DFT results

Ba3SrMn2O6 (space group No. 9) was studied in PBE+U, where its net magnetization equals 0.00 μB per atom.